First-principles data

tetragonal TiVO4 (I-4m2), at a pressure of 8 GPa; PBE; calculated electronic band gap 0.00 eV
orthorhombic FeMnF4 (Cmmm); SevenNet-0 (machine-learned potential); minimum optical phonon frequency ω_min at the Γ point (imaginary modes negative) 68.50 cm⁻¹